Calculated properties

crystal	space group	case	functional	remark	result
MgTiTa2O8	C2	neutral Ta vacancy (6-fold site), 24-atom cell, from the pure elements	LDA	doubtful: it includes the strain energy of another functional's geometry	ΔE_f 16.81 eV
tetragonal Li1 N2 U1	I41/amd	-	mBEEF	-	electronic density of states near the Fermi level (within about 0.2 eV) 0.677 states/eV per atom; degree of spin polarisation around E_F 99.97 %; maximum atom-resolved spin moment 1.087 μB
monoclinic Cd3 Pb1 S4(010) surface	Cm	8.4 Å thick	HISS+SOC	-	electron affinity (EA) 3.30 eV
4Hb-TaS2	P63/mmc	Ni substituting for Ta (site 1 of 2), 25% Ni	LDA	-	electronic density of states near the Fermi level (within about 0.4 eV) 0.500 states/eV per atom; total spin moment m_s of the cell 0.000 μB; maximum atom-resolved spin moment 0.000 μB
Cd2Hg2S3Te	Pm	neutral Hg-on-Te antisite, 32-atom cell	GGA-PBEsol	-	calculated E_LUMO − E_HOMO 0.158 eV
rhombohedral P4 Sn3	R-3m	neutral phosphorus on the tin site (3-fold site), 28-site supercell, μ_Sn at the Sn-rich limit	GGA-PBEsol	-	ΔE_f 0.65 eV
tetragonal Ru2 V1 Zn1	P4/mmm	neutral zinc vacancy, supercell size: 32 atoms	r²SCAN	-	electronic density of states near the Fermi level (within about 0.4 eV) 0.736 states/eV per atom
trigonal Pd3 S8 V2	P-3m1	2D form, 3-layer stack	sX-LDA	-	calculated smallest direct gap 2.064 eV